DFT results

PBEsol gives a neutral native Co interstitial in monoclinic rubidium cobalt iodide Rb2CoI4 (space group P21/m) (28 atoms/cell) a total spin moment m_s of the cell of 13 μB and a largest local magnetic moment (spin contribution) of 2.196 μB.
HSE06 predicts that the (110) surface of tetragonal Y4AuAl3 intermetallic (space group P4/mmm) (film thickness 7.6 Å) has a theoretical E_gap of 0.00 eV.
PBEsol predicts that a Co atom occupying a Ni lattice site in tetragonal rhodium nickel silicide RhNiSi2 (space group P4mm) (1 in every 8 substituted) has a density of states N(E) averaged over approximately E_F ± 0.4 eV of 0.446 states/eV per atom.
r²SCAN+SOC gives a neutral Zr-on-Ti antisite in Zr2TiMoC4 (space group C2/m) (32-atom cell) a density of states N(E) averaged over approximately E_F ± 0.4 eV of 0.321 states/eV per atom.
HSE06 gives the (001) surface of orthorhombic Sc5ZrRu6 intermetallic (space group Immm) (film thickness 6.7 Å) (remark: doubtful: it includes the strain energy of another functional's geometry) a surface energy σ of 2.20 J/m^2.
LDA+U gives monoclinic indium manganese fluoride InMnF3 (space group C2/m) (remark: not the ground state; doubtful) a hole conductivity effective mass (directional harmonic mean) of 1.880 m_e.
PBEsol predicts that cubic scandium hafnium nitride ScHf6N8 (space group Fm-3m) has a density of states N(E) averaged over approximately E_F ± 0.4 eV of 0.158 states/eV per atom.
r²SCAN+rVV10 gives a neutral Si antisite on the Mn site in orthorhombic yttrium manganese silicide YMnSi (space group Pnma) (24 atoms/cell) a density of states N(E) averaged over approximately E_F ± 0.4 eV of 0.563 states/eV per atom, a spin polarization around the Fermi energy of -6.01 %, a total spin moment m_s of the cell of 3.243 μB and a largest local magnetic moment (spin contribution) of 3.758 μB.
r2SCAN predicts that the neutral C interstitial in rhombohedral strontium magnesium yttrium sulfide Sr3MgY3S8 (space group R-3m) (30-atom supercell, elemental reference states) has a formation energy E_f of 3.40 eV.
r2SCAN predicts that a neutral native Ca interstitial in orthorhombic calcium ruthenium oxide Ca2Ru2O7 (space group Imma) (44-atom supercell, elemental reference states) (remark: doubtful) has a formation energy E_f of -3.31 eV.
r2SCAN predicts that the (100) surface of orthorhombic Al1 As3 B1 Ga1 (space group Imm2) (film thickness 7.5 Å) has an E_vac − E_CBM of 4.53 eV.
r²SCAN+D3(BJ) predicts that a neutral Se vacancy defect in a sheet of ordered MoS0.5Se0.5Te (36-atom supercell, elemental reference states) has a formation energy E_f of 3.03 eV.
r2SCAN predicts that the (101) surface of tetragonal tantalum cobalt phosphide Ta4CoP (space group P4/mcc) (film thickness 5.7 Å) has a work function Φ of 4.15 eV.
PBEsol gives a Zn atom occupying an In lattice site (next to 8 In, 2 La and 2 Y) in tetragonal LaYIn6 intermetallic (space group P4/mmm) (1 in every 24 substituted) a density of states N(E) averaged over approximately E_F ± 0.4 eV of 0.458 states/eV per atom.
HSE06 predicts that the (110) surface of orthorhombic Cu2 Hg1 S2 Se2 Si1 (space group Fmm2) (film thickness 8.3 Å) has a theoretical smallest valence-to-conduction band gap at the same k-point of 0.676 eV.
HSE06 gives a neutral Lu antisite on the Sr site (site 1 of 3) in rhombohedral strontium lutetium oxide Sr3Lu4O9 (space group R3) (32-atom supercell, elemental reference states) (remark: doubtful: it includes the strain energy of another functional's geometry) a formation energy E_f of 0.97 eV.
r²SCAN+SOC predicts that a neutral Mg vacancy in MgHgTe2 (space group P-4m2) (32-atom cell, from the pure elements) (remark: doubtful) has a formation energy E_f of 3.37 eV.
r2SCAN predicts that the (11-20) surface of TiMoAlC (space group P63mc) (6.0 Å film) has a work function Φ of 3.66 eV.
optB88-vdW predicts that a neutral N interstitial in Mg4ZrNb3N8 (space group R-3m) (32-atom cell) has a density of states N(E) averaged over approximately E_F ± 0.4 eV of 0.274 states/eV per atom.
vdW-DF-C09 gives orthorhombic Cu2 Ge1 Se1 Te2 (space group Imm2) a density of states N(E) averaged over approximately E_F ± 0.2 eV of 0.238 states/eV per atom.
rev-vdW-DF2 predicts that a Hf atom occupying a Zr lattice site in tetragonal zirconium nickel phosphide ZrNi4P2 (space group P42/mnm) (1 in every 4 substituted) (remark: doubtful: it includes the strain energy of another functional's geometry) has a substitution energy E_sub of 0.13 eV.
MACE-MPA-0 (machine-learned potential) gives tetragonal Cu2PdCo4Ni intermetallic (space group P4/mmm) an average volume per atom of 11.8 Å³/atom.
LDA predicts that the (001) surface of monoclinic GeO2 (film thickness 7.0 Å) (remark: doubtful: it includes the strain energy of another functional's geometry) has a surface energy σ of 1.63 J/m^2.
r2SCAN predicts that a neutral Te vacancy defect (next to 3 Cd and 1 Hg) in rhombohedral ordered Cd0.5Hg0.5S0.5Te0.5 (space group R3m) (32-atom supercell, elemental reference states) has a formation energy E_f of 1.43 eV.